| compound | system | method | remark | result |
|---|---|---|---|---|
| gaseous CHFClBr | name: bromochlorofluoromethane | binary-encounter-Bethe (BEB) theory on G0W0 levels//ωB97X-D3(BJ) | this method missed its lab check | maximum total electron-impact ionization cross section 10.4 Å² |
| gaseous NbOBr | name: bromooxoniobium | binary-encounter-Bethe (BEB) theory on G0W0 levels//ωB97X-D3(BJ) | not checked against measurements | maximum total electron-impact ionization cross section 11.6 Å²; energy of the electron-impact ionisation cross-section maximum 66 eV |